8H-SiC, -1% strain applied along the [1-100] axis by DFT (PBE) -> E(ε) − E(0) 1.535 meV atom⁻¹, applied uniaxial stress (σ > 0 for tension) -4.625 GPa
SnGeSi2O8 (Pm), +1.6% strain applied along the [001] axis by GLLB-SC -> computed electronic band gap 4.55 eV
Co6ZrGe6 (P6/mmm) by SCAN -> mean density of states in a window of roughly ±0.4 eV centred on EF 0.543 states/eV per atom
Al2Ga2N3P (P3m1) by PET-OMat-S (machine-learned potential) -> bulk modulus 137 GPa
NbTiPb2O6 (P4/mmm), under 10 GPa by DFT (PBE) -> cell volume per atom 12.4 Å³ per atom
PdTa2S3Se3, sheet, +2.4% uniaxial strain in its plane, at right angles to a shortest lattice vector by DFT (PBE) -> in-plane lateral strain -0.346 %
cubic perovskite SnKI3 (Pm-3m) by DFT (PBEsol) (remark: doubtful: the gap is so narrow that the bands may be crossed or inverted) -> computed minimum direct energy gap 0.053 eV
Sn2CsPCl6 (P4/mmm) by PET-OMAD-S (machine-learned potential) -> cell volume per atom 30.4 Å³ per atom
ordered HgBr0.5I0.5 (I4mm), under biaxial strain of +3% in the (110) plane, other dimensions fixed by r2SCAN meta-GGA -> harmonic mean of the directional hole effective masses 1.225 m_e, E(ε) − E(0) 11.02 meV atom⁻¹, average in-plane stress (tensile positive) 1.525 GPa
W3Ti3Sb2 (R32) by DFT (PBEsol) -> cell volume per atom 16.4 Å³ per atom
MgB2H8, free-standing 2D crystal by DFT-LDA -> min. optical phonon freq. at Γ (imag. as negative) -447.7 cm⁻¹
Ni3Si (Pm-3m) by PW91 -> cell volume per atom 10.8 Å³ per atom